* Li2BaIn intermetallic [Pmmn, no. 59]: r2SCAN bulk modulus B 20 GPa
* alpha-PdBi2: r2SCAN bulk modulus B 58 GPa
* Cs2In4O7 (cesium indium oxide) [P-31m, no. 162]: r2SCAN bulk modulus B 104 GPa
* TaPd6Cd intermetallic [P4/mmm, no. 123]: r2SCAN bulk modulus B 179 GPa
* LaNi2Rh3 intermetallic [P6/mmm, no. 191]: r2SCAN bulk modulus B 176 GPa
* Ga2GeS [I-42d, no. 122]: r2SCAN+rVV10 bulk modulus B 67 GPa
* Zr8O3N2 [C2/m]: r2SCAN bulk modulus B 183 GPa
* LaSeS5 [P1, no. 1]: r2SCAN+rVV10 bulk modulus B 22 GPa
* Ra12CaAu7 intermetallic [R-3, no. 148]: r2SCAN bulk modulus B 14 GPa
* VAl10 intermetallic [Fd-3m, no. 227]: r2SCAN bulk modulus B 96 GPa
* Al11O15N [P1, no. 1]: r2SCAN bulk modulus B 220 GPa
* AlW3O8 (aluminum tungsten oxide) [P-1, no. 2]: r2SCAN+U bulk modulus B 224 GPa
* Nd(OH)2Br [P21/m, no. 11]: r2SCAN bulk modulus B 56 GPa
* Sc5Sn4 [Pnma]: r2SCAN bulk modulus B 70 GPa
* NaV3O8 [P21/m]: r2SCAN+U bulk modulus B 55 GPa
* BiCoO(AsO4) [P-1, no. 2]: r2SCAN+rVV10 bulk modulus B 78 GPa
* LiYB (lithium yttrium boride) [Cmcm, no. 63]: r2SCAN bulk modulus B 33 GPa
* Mg3Rh4B2 (magnesium rhodium boride) [P2/m, no. 10]: r2SCAN bulk modulus B 139 GPa
* Ba3Y4O9 (barium yttrium oxide) [R32, no. 155]: r2SCAN bulk modulus B 109 GPa
* Ag2HgSnTeS3 [Cm]: r2SCAN+rVV10 bulk modulus B 46 GPa
* Sc3SbTe2 [Immm]: r2SCAN+rVV10 bulk modulus B 69 GPa
* RbTiSe2 (rubidium titanium selenide) [C2/c, no. 15]: r2SCAN+rVV10 bulk modulus B 19 GPa
* magnesium metastannate (MgSnO3) [R32, no. 155]: r2SCAN bulk modulus B 167 GPa
* Sr2AlGe3 (strontium aluminum germanide) [Pnma, no. 62]: r2SCAN+rVV10 bulk modulus B 50 GPa
* CuPt-ordered GaAlAs2 [R3m]: PBEsol bulk modulus B 71 GPa
* Rb2GeS3 [C2/m]: r2SCAN bulk modulus B 18 GPa
* Y12Co6Te (yttrium cobalt telluride) [Im-3, no. 204]: r2SCAN bulk modulus B 52 GPa
* TiGaSi (titanium gallium silicide) [Cmcm, no. 63]: r2SCAN bulk modulus B 126 GPa
* Bi2MgO4 (bismuth magnesium oxide) [C2/m, no. 12]: r2SCAN bulk modulus B 59 GPa
* TiAg2 intermetallic [P4/nmm, no. 129]: r2SCAN bulk modulus B 109 GPa
* Pt31WS32 (platinum tungsten sulfide) [Imm2, no. 44]: r2SCAN bulk modulus B 141 GPa
* Zn3BeTe4 (zinc beryllium telluride) [P-43m, no. 215]: r2SCAN+rVV10 bulk modulus B 54 GPa